Simulation summary

amorphous InGaZnO4 of low density (5.53 g/cm³), Ga atom (with a share of the trapped electrons; neighbours O at 1.84, 1.84, 1.86 and 1.89 Å; nearest metal Ga at 2.70 Å; 2.25 Å from the defect) at an O vacancy (charge 0; the missing O was bonded to 1 In, 1 Ga and 2 Zn; nearest metals In at 1.9 Å, Zn at 2.0 Å, Zn at 2.2 Å, Ga at 2.3 Å and Zn at 3.6 Å); HSE06 ΔSCF on r2SCAN geometries (remark: not checked against measurements; a learned potential made the glass); core-level Ga 2p binding-energy shift (relative to its element's mean in the defect-free film): -0.08 eV